Calculations on the band of the Si-O stretch of O bonded to Hf and Si (mixed with the Hf-O stretch of O bonded to Hf and Si; one mode per cell) at the reacting site after the step O-HfCl(OH)2* + H2O → O-Hf(OH)3* + HCl (earlier: HfCl4 binds at O-H and loses Cl as HCl, then H2O replaces the grafted group's Cl with OH, releasing HCl (twice)) on α-cristobalite SiO2(101) with 4.9 single silanols per nm² (1.6 nm² cell) with rev-vdW-DF2 (remark: not checked against measurements; the product may have lower forms) yield an integrated IR absorption intensity per cell, polarised along the surface normal of 340 km/mol.